formula & symmetry & case & theory & remark & result \\
\hline
O$_2$Si & R$\bar{3}$ & - & DFT (r2SCAN) & - & total magnetic moment per atom 0.0 μB per atom \\
Ge$_3$RhRu$_2$ & P2$_1$2$_1$2$_1$ & (310) facet & DFT (r2SCAN) & - & surface formation energy 1.4 J/m2 \\
As$_2$GaRh$_3$ & Pnma & - & r²SCAN+rVV10 & - & total magnetic moment per atom 0.0 μB per atom \\
F$_{10}$K$_{12}$SiTe$_3$ & R$\bar{3}$m & (11$\bar{2}$0) facet & DFT (r2SCAN) & the crystal distorts in a learned potential & IE (semilocal DFT) 2.51 eV; CBM depth below vacuum (semi-local functional) -0.56 eV \\